Computed values

Formula & Space group & Functional & ħω_p [eV] & Fermi-surface rms average of vF [×10⁵ m/s] & ρ0λ product [×10⁻¹⁶ Ω m²] & Minimum plasma frequency [eV] & Plasma frequency along the direction where it is highest [eV] & Product of bulk resistivity and mean free path (ρ0λ) along the optimal axis [×10⁻¹⁶ Ω m²] \\
\hline
Fe3Al & P63/mmc & DFT (r2SCAN) & 4.71 & 4.91 & 13.9 & 3.86 & 6.07 & 9.55 \\
orthorhombic SrZnSi₂ & Pnma & DFT (r2SCAN) & 1.57 & 4.02 & 91.9 & 1.05 & 2.25 & 51.7 \\
monoclinic Sc₆AsS₅ & C2/m & DFT (r2SCAN) & 5.21 & 6.24 & 11.9 & 5.00 & 5.35 & 11.4 \\
Zr2Pt3Zn & P4mm & DFT (r2SCAN) & 3.97 & 5.34 & 17.6 & 3.27 & 4.27 & 15.4 \\